Calculated properties

r²SCAN predicts that Na₂ZnBr₄ in Pnma (element: Br) has a mean screening shift of the Br 3d5/2 core level of 0.94 eV.